Simulation summary

Crystal & Case & Functional & Remark & Thermodynamically stable charge state for EF at the Si0.75Ge0.25 valence band maximum [e] & Stable charge state at the CBM of Si0.75Ge0.25 [e] \\
\hline
an O vacancy with added F near the interface of SiO2 on Si0.75Ge0.25(110) strained to Si & 0.3 Å into the amorphous SiO2 from interface 1 & r2SCAN meta-GGA & one site in one model; shallow levels aren't counted & 1 & -1 \\